Computed values

crystal  space group  system  method  remark  formation enthalpy [eV/atom]
C15 ZrV2  Fd-3m  -  DFT-PBEsol  -  0.04
NaLiMgGeO4  Cm  m/n superlattice, m = 1, n = 1  SevenNet-0 (machine-learned potential)  -  -2.05
Si3Ge3Sn2  Pm  m/n superlattice, m = 1, n = 1  DFT-PBEsol  -  0.11
SrLaGe4  P6/mmm  m/n superlattice, m = 2, n = 2  DFT-PBE  doubtful: it includes the strain energy of another functional's geometry  -0.53
LiLaCdSb2  Pmmm  -  PET-OMAD-S (machine-learned potential)  -  -0.58
AlInGa2Sb4  P3m1  m/n superlattice, m = 2, n = 2  DFT-PBE  -  -0.12
In2IBr  Amm2  m/n superlattice, m = 1, n = 1  DFT-PBEsol  -  -0.65
WTiIr2  Pmm2  -  PET-MAD-S 1.6 (machine-learned potential)  -  -0.56